Crystal	System	Functional	Remark	Result
hydroxylated α-cristobalite SiO₂(101) with 4.9 single silanols per nm²	reaction O-Hf(MeCp)2(OMe)* + H2O + H2O → O-Hf(MeCp)2(OH)* + MeOH + H2O (co-reactant's ligand exchange; following O-H* + Hf(MeCp)2Me(OMe) → O-Hf(MeCp)2(OMe)* + CH4; the grafted Hf is bonded to one O of the surface), 1.63 nm² cell	transition-state theory on ωB97M-V//r2SCAN+rVV10	r2SCAN+rVV10 missed its lab check on barriers; a higher saddle may lie on the way; the products lie above the transition state	log10 of the surface reaction rate constant in s⁻¹, starting from the adsorbed state, at 100 °C 0.2; log10 of the surface reaction rate constant in s⁻¹, starting from the adsorbed state, at 200 °C 2.5; log10 of the surface reaction rate constant in s⁻¹, starting from the adsorbed state, at 300 °C 4.0; log10 of the surface reaction rate constant in s⁻¹, starting from the adsorbed state, at 400 °C 5.0
CH₃-Si(111) (every atop Si site bearing one CH₃)	etch step (*Si)3Si(CH3) + HF(g) + H2O(g) → (*Si)2SiF(CH3) + *SiH + H2O(g) (HF breaking the Si-Si back bond, with H2O as the proton's relay), 1.15 nm² cell	transition-state theory on rev-vdW-DF2//r2SCAN+rVV10	r2SCAN+rVV10 missed its lab check on barriers	log10 k (k in s⁻¹, reaction from the adsorbed state, 25 °C) -38.3; log10 k (k in s⁻¹, reaction from the adsorbed state, 250 °C) -17.8; log10 k (k in s⁻¹, reaction from the adsorbed state, 600 °C) -7.0
otherwise H-terminated Si(001)-(2×1)	reaction NH3(g) → NH2* + H* (dissociative adsorption) at the two atoms of one dimer (bare Ge and bare Ge), 2.36 nm² cell	transition-state theory on HSE06-D3(BJ)//r2SCAN+rVV10	r2SCAN+rVV10 missed its lab check on barriers	log10 of the surface reaction rate constant in s⁻¹, starting from the adsorbed state, at 800 °C 6.7; log10 of the surface reaction rate constant in s⁻¹, starting from the adsorbed state, at 1000 °C 7.6